Simulation summary

Within DFT-r2SCAN, a Zn atom (bonded to 4 O; 3.81 Å from the defect) at an O vacancy with one H 2.1 Å away (charge -1; as H on metal; the missing O was bonded to 1 Ga and 2 Zn; the metals nearest to the vacant site are Ga at 1.4 Å, Zn at 1.7 Å, Zn at 1.7 Å, Zn at 2.9 Å and Ga at 3.2 Å) in non-crystalline Ga-Zn oxide of metal composition Ga:Zn = 1:5 (remark: such values missed their lab check; a learned potential made the glass; metals trap two of the electrons, and in HSE06 such forms are almost never as stable as charge +1) is found to have a quadrupole coupling C_Q of ⁶⁷Zn of 21.3 MHz and a field-gradient asymmetry η of 0.87. A Zn atom (bonded to 5 O; 4.00 Å from the defect) at interstitial H (charge -1; as H on metal; nearest metals Zn at 1.6 Å, Zn at 1.7 Å, Ga at 2.5 Å, Zn at 2.9 Å and Zn at 2.9 Å) in amorphous Ga-Zn oxide (Ga:Zn = 1:2) was studied in DFT-r2SCAN (remark: such values missed their lab check; a learned potential made the glass; usually not the lowest form at this charge; includes a lasting rearrangement of the glass; the sign means little, as η is near 1), where its quadrupole coupling C_Q of ⁶⁷Zn equals 30.5 MHz and its field-gradient asymmetry η equals 0.94. A Zn atom (bonded to 4 O; 3.19 Å from the defect) at interstitial H (charge +1; as a hydroxyl; nearest metals Zn at 2.2 Å, Zn at 2.4 Å, Zn at 2.4 Å, Zn at 2.5 Å and Zn at 3.2 Å) in amorphous In-Ga-Zn oxide (In:Ga:Zn = 2:1:3) was studied in LAK on r2SCAN geometries (remark: such values missed their lab check; a learned potential made the glass; includes a lasting rearrangement of the glass), where its quadrupole coupling C_Q of ⁶⁷Zn equals -14.5 MHz. A Zn atom (bonded to 4 O; 3.83 Å from the defect) at an O vacancy with one H 2.7 Å away (charge -1; as H on metal; the missing O was bonded to 3 In and 1 Zn; the metals nearest to the vacant site are In at 1.5 Å, In at 2.1 Å, Zn at 2.2 Å, In at 2.4 Å and In at 3.7 Å) in non-crystalline In-Zn oxide of metal composition In:Zn = 2:1 was studied in DFT-r2SCAN (remark: such values missed their lab check; a learned potential made the glass; it may ionize in a larger cell; metals trap two of the electrons, and in HSE06 such forms are almost never as stable as charge +1), where its quadrupole coupling C_Q of ⁶⁷Zn equals 10.2 MHz and its field-gradient asymmetry η equals 0.45. A Zn atom (bonded to 4 O; 3.17 Å from the defect) at an O vacancy with one H 2.9 Å away (charge -1; as H on metal; the missing O was bonded to 4 Zn; the metals nearest to the vacant site are Zn at 1.5 Å, Zn at 1.6 Å, Zn at 1.8 Å, Zn at 2.3 Å and Zn at 3.2 Å) in non-crystalline In-Zn oxide of metal composition In:Zn = 1:2 was studied in HSE06 on r2SCAN geometries (remark: such values missed their lab check; a learned potential made the glass; it may ionize in a larger cell; metals trap two of the electrons, and in HSE06 such forms are almost never as stable as charge +1), where its quadrupole coupling C_Q of ⁶⁷Zn equals 16.0 MHz. A Zn atom (bonded to 4 O; 3.56 Å from the defect) at interstitial H (charge +1; as a hydroxyl; nearest metals Zn at 2.4 Å, Zn at 2.5 Å, Zn at 2.5 Å, Zn at 2.6 Å and In at 2.7 Å) in non-crystalline In-Zn oxide of metal composition In:Zn = 1:5 was studied in HSE06 on r2SCAN geometries (remark: such values missed their lab check; a learned potential made the glass), where its quadrupole coupling C_Q of ⁶⁷Zn equals 14.1 MHz. A Zn atom (bonded to 4 O; 3.80 Å from the defect) at an O vacancy (charge 0; the missing O was bonded to 2 Ga and 1 Zn; nearest metals Ga at 1.7 Å, Zn at 1.9 Å, Ga at 2.9 Å, Ga at 3.0 Å and Ga at 3.6 Å) in non-crystalline Ga-Zn oxide of metal composition Ga:Zn = 1:1 was studied in DFT-r2SCAN (remark: such values missed their lab check; a learned potential made the glass; includes a lasting rearrangement of the glass), where its quadrupole coupling C_Q of ⁶⁷Zn equals 10.9 MHz and its field-gradient asymmetry η equals 0.30. Within LAK on r2SCAN geometries, a Zn atom (bonded to 4 O; 3.40 Å from the defect) at interstitial H (charge -1; as a hydroxyl; nearest metals In at 2.6 Å, Zn at 2.7 Å, In at 2.7 Å, Zn at 2.9 Å and Zn at 2.9 Å) in non-crystalline In-Zn oxide of metal composition In:Zn = 1:3 (remark: such values missed their lab check; a learned potential made the glass; it may ionize in a larger cell; metals trap two of the electrons, and in HSE06 such forms are almost never as stable as charge +1; includes a lasting rearrangement of the glass) is found to have a quadrupole coupling C_Q of ⁶⁷Zn of 21.1 MHz. A Zn atom (bonded to 3 O; to 4 O without the defect; 3.70 Å from the defect) at an O vacancy (charge 0; the missing O was bonded to 2 Ga and 1 Zn; nearest metals Ga at 1.5 Å, Ga at 1.6 Å, Zn at 2.4 Å, Ga at 3.3 Å and Zn at 3.5 Å) in amorphous oxide with a metal composition of In:Ga:Zn = 1:3:6 was studied in DFT-r2SCAN (remark: such values missed their lab check; a learned potential made the glass), where its quadrupole coupling C_Q of ⁶⁷Zn equals 54.1 MHz and its field-gradient asymmetry η equals 0.37. Within LAK on r2SCAN geometries, a Zn atom (bonded to 4 O and 1 H; to 4 O without the defect; 2.22 Å from the defect) at interstitial H (charge -1; as H on metal; nearest metals Zn at 1.8 Å, Ga at 1.8 Å, Zn at 2.2 Å, Zn at 2.5 Å and Zn at 2.7 Å) in amorphous oxide with a metal composition of In:Ga:Zn = 1:1:4 (remark: such values missed their lab check; a learned potential made the glass; usually not the lowest form at this charge) is found to have a quadrupole coupling C_Q of ⁶⁷Zn of -11.0 MHz. A Zn atom (bonded to 5 O; to 4 O without the defect; 3.92 Å from the defect) at an O vacancy with one H 2.0 Å away (charge -1; as H on metal; the missing O was bonded to 2 Ga and 2 Zn; the metals nearest to the vacant site are Ga at 1.5 Å, Zn at 1.6 Å, Ga at 2.0 Å, Zn at 2.7 Å and Zn at 2.8 Å) in non-crystalline Ga-Zn oxide of metal composition Ga:Zn = 2:1 was studied in HSE06 on r2SCAN geometries (remark: such values missed their lab check; a learned potential made the glass; metals trap two of the electrons), where its quadrupole coupling C_Q of ⁶⁷Zn equals 25.7 MHz. A Zn atom (bonded to 5 O; 3.77 Å from the defect) at an O vacancy with one H 2.6 Å away (charge -1; as H on metal; the missing O was bonded to 3 In and 1 Zn; the metals nearest to the vacant site are Ga at 1.7 Å, In at 1.7 Å, In at 2.5 Å, In at 2.9 Å and Zn at 3.2 Å) in amorphous oxide with a metal composition of In:Ga:Zn = 4:1:1 was studied in DFT-r2SCAN (remark: such values missed their lab check; a learned potential made the glass; metals trap two of the electrons, and in HSE06 such forms are almost never as stable as charge +1), where its quadrupole coupling C_Q of ⁶⁷Zn equals 14.2 MHz and its field-gradient asymmetry η equals 0.70.